DFT results

the gas-phase dissociative electron attachment e⁻ + ZrEt4 → ZrEt3 + C2H5⁻ / B2GP-PLYP-D3(BJ)//ωB97X-D3(BJ) (remark: not checked against measurements) / minimum energy thermochemically required for the reaction at 0 K: 3.32 eV
the gas-phase ion-pair formation e⁻ + Mo(NtBu)2Cl2 → Mo(NtBu)2Cl⁺ + Cl⁻ + e⁻ / r2SCAN-D4//ωB97X-D3(BJ) (remark: not checked against measurements) / minimum energy thermochemically required for the reaction at 0 K: 7.91 eV
gas-phase dissociative electron attachment e⁻ + Si(O)HMe → Si(O)Me⁻ + H / ωB97M-V//ωB97X-D3(BJ) (remark: not checked against measurements) / minimum energy thermochemically required for the reaction at 0 K: 1.66 eV
gas-phase dissociative ionization e⁻ + Ir(Me-amd)(CO) → Ir(CO)⁺ + Me-amd + 2 e⁻, Me-amd: N,N'-dimethylacetamidinato / PBE0-D3(BJ)//ωB97X-D3(BJ) (remark: not checked against measurements) / minimum energy thermochemically required for the reaction at 0 K: 12.07 eV
gas-phase dissociative ionization e⁻ + Ti(tBu)Cl3 → Ti(tBu)Cl2⁺ + Cl + 2 e⁻ / B2GP-PLYP-D3(BJ)//ωB97X-D3(BJ) (remark: not checked against measurements) / minimum energy thermochemically required for the reaction at 0 K: 11.39 eV
gas-phase dissociative electron attachment e⁻ + InF3(OMe2) → InF3⁻ + Me2O / ωB97M-V//ωB97X-D3(BJ) (remark: not checked against measurements) / minimum energy thermochemically required for the reaction at 0 K: -1.28 eV
gas-phase dissociative electron attachment e⁻ + AlMe2(SiMe3) → AlMe2⁻ + SiMe3 / r2SCAN-D4//ωB97X-D3(BJ) (remark: not checked against measurements) / minimum energy thermochemically required for the reaction at 0 K: 1.98 eV
gas-phase dissociative electron attachment e⁻ + IrCp(PH3) → Ir(PH3)⁻ + Cp / PBE0-D3(BJ)//ωB97X-D3(BJ) (remark: not checked against measurements; a ground state's spin is unsure) / minimum energy thermochemically required for the reaction at 0 K: 2.59 eV
the gas-phase dissociative electron attachment e⁻ + TeOBr2 → TeBr2 + O⁻ / CCSD(T)//ωB97X-D3(BJ) (remark: not checked against measurements) / minimum energy thermochemically required for the reaction at 0 K: 2.23 eV
gas-phase ion-pair formation e⁻ + AlMe(NH2)2 → Al(NH2)2⁺ + CH3⁻ + e⁻ / B2GP-PLYP-D3(BJ)//ωB97X-D3(BJ) (remark: not checked against measurements) / minimum energy thermochemically required for the reaction at 0 K: 10.21 eV
ion-pair production in the gas phase (e + Se(SiH3)2 → SiH3⁺ + Se(SiH3)⁻ + e) / ωB97M-V//ωB97X-D3(BJ) (remark: not checked against measurements) / minimum energy thermochemically required for the reaction at 0 K: 8.64 eV
the gas-phase dissociative ionization e⁻ + MoBr3 → MoBr2⁺ + Br + 2 e⁻ / r2SCAN-D4//ωB97X-D3(BJ) (remark: not checked against measurements) / minimum energy thermochemically required for the reaction at 0 K: 11.73 eV